{"compound": "tetragonal AgAl5", "space_group": "P4/mmm, No. 123", "system": "neutral aluminum vacancy (site 3 of 3), periodic cell with 24 atoms", "method": "DFT-r2SCAN", "density of states within about 0.4 eV of the Fermi level [states/eV per atom]": 0.371}
{"compound": "triclinic HfCu8In3", "space_group": "P1, No. 1", "system": "neutral indium vacancy (next to 12 Cu, 3 Hf and 1 In), periodic cell with 36 atoms", "method": "r²SCAN+SOC", "density of states within about 0.4 eV of the Fermi level [states/eV per atom]": 0.274}
{"compound": "orthorhombic Sr2CaIr", "space_group": "Pnma, No. 62", "system": "cobalt substituting for iridium, 1-in-8 replacement", "method": "MS-B86bl", "density of states within about 0.4 eV of the Fermi level [states/eV per atom]": 0.603}
{"compound": "cubic NbCo2Cu", "space_group": "Fm-3m, No. 225", "system": "gold substituting for copper, 1-in-8 replacement", "method": "LAK", "density of states within about 0.4 eV of the Fermi level [states/eV per atom]": 0.462}
{"compound": "orthorhombic PtSi", "space_group": "Pnma, No. 62", "method": "optPBE-vdW", "density of states within about 0.4 eV of the Fermi level [states/eV per atom]": 0.271}
{"compound": "Ti4C3Bi", "space_group": "P63/mmc", "system": "Hf substituting for Ti (6-fold site), 3.12% Hf", "method": "DFT-PBEsol", "density of states within about 0.4 eV of the Fermi level [states/eV per atom]": 0.469}
{"compound": "tetragonal Ti4Ru5Si", "space_group": "P4/mmm, No. 123", "system": "neutral ruthenium vacancy (site 1 of 3), periodic cell with 40 atoms", "method": "r²SCAN+SOC", "density of states within about 0.4 eV of the Fermi level [states/eV per atom]": 0.297}
{"compound": "triclinic Ta10IrPd", "space_group": "P-1, No. 2", "method": "DFT-HSE06", "density of states within about 0.4 eV of the Fermi level [states/eV per atom]": 0.520, "shear modulus (Hill average) [GPa]": 89.47, "Young's modulus (Hill average) [GPa]": 237.2, "highest zone-centre vibration of the computed cell [cm⁻¹]": 196.8, "energy of mixing from Ta5Pd and Ta5Ir in the C2/m structure [meV/atom]": -1.362, "Poisson's ratio (Hill average)": 0.326}